crystal; case; theory; remark; result
ZrGa2 on GaAs(001); -; r2SCAN; -; specific interfacial energy 0.41 J/m2
interface of AlGaAs (Al content 50%) with GaAsSb (Sb content 6.25%) on a (001) GaAs substrate; -; HSE06 with spin–orbit coupling; -; "conduction-band edge of the second layer above that of the first layer -0.417 eV; valence-band edge of the first layer above that of the second layer -0.405 eV; computed bandgap of the first layer 1.956 eV; computed bandgap of the second layer 1.133 eV"
Mg in place of Ge or Si at the interface of Si0.75Ge0.25 on Si(001); 1.69×10¹⁴ per cm²; r2SCAN; the alloy is an ordered stand-in; "relative energy (Ge site in the 2nd atomic layer of Si₀.₇₅Ge₀.₂₅ vs. main interface site) 0.07 eV; relative energy (Si site in the 2nd atomic layer of Si₀.₇₅Ge₀.₂₅ vs. main interface site) 0.00 eV; substitutional impurity energy on the silicon site in the bulk region of Si₀.₇₅Ge₀.₂₅, referenced to the principal interface site -0.06 eV"
TiN(001) on Y-ended YB2(0001) (aluminium diboride structure); -; r2SCAN+rVV10; this method failed its lab check; "W_sep 2.18 J/m2; work of adhesion (capped at twice the metal surface energy) 2.18 J/m2"
P2/c ZnWO4(010) on P42/mnm ZnF2(100); -; r2SCAN+rVV10 with HSE06 band edges; -; "valence-band edge of the film above that of the substrate 1.71 eV; conduction-band edge of the film above that of the substrate -0.09 eV"
Au(111) on Sr2TiO4(001) (K2NiF4 structure); -; r2SCAN+rVV10; this method failed a lab check: a work of adhesion's change between two substrates; "W_sep 0.83 J/m2; work of adhesion (capped at twice the metal surface energy) 0.83 J/m2; contact angle 109 degrees"
tetragonal BaWO₄ (001) on an orthorhombic Sb₂S₃ (100) substrate; -; r2SCAN+rVV10; -; "W_sep 0.28 J/m2; shortest nearest-neighbor distance across the interface 2.75 Å; potential step due to the interface dipole -0.10 eV"
Sn in place of Si at the interface of NiSi(100) on Si(111); 1.3×10¹⁴ per cm²; r2SCAN; "an idealized interface; this method failed its lab check"; "n-type SBH 0.24 eV; hole Schottky barrier height 0.53 eV"
hexagonal YSi₂ (101̄0) on a NaCl-type PaAs (100) substrate; -; r2SCAN+rVV10; -; "W_sep 1.59 J/m2; shortest nearest-neighbor distance across the interface 2.74 Å; interfacial contact potential 1.29 eV"
monoclinic YNbO₄ (010)/trigonal TiS₂ (0001) junction; -; r2SCAN+rVV10 with HSE06 band edges; -; "valence-band edge of the film above that of the substrate -2.31 eV; conduction-band edge of the film above that of the substrate 2.26 eV"
Al₂O₃–largely disordered Pb interface, with 7 interfacial O atoms per nm²; -; r2SCAN; "a learned potential made the glass; this method failed its lab check"; metal gate effective work function 4.975 eV
P6/mmm YSi2(10-10) on Pmc21 InGaN2(100) [wurtzite (11-20)]; -; r2SCAN+rVV10 with HSE06 band edges; this method failed a lab check: a barrier's change between two metals on one substrate; "Schottky barrier height for electrons -0.22 eV; Schottky barrier height for holes 1.82 eV"